compound, space group, theory, remark, result
TiZrGe2O8, No. 82, DFT-HSE06, doubtful, electron effective mass 8.56 electron masses
PtSeTe, No. 12, optB88-vdW, -, density of states within about 0.2 eV of the Fermi level 0.385 states/eV per atom